First-principles data

crystal	system	method	remark	net spin moment of the cell [μB]	largest spin moment on one atom [μB]
2H delafossite YCuO₂	lead substitutional on yttrium, 1 of 8 replaced	HSE	doubtful	0.500	0.110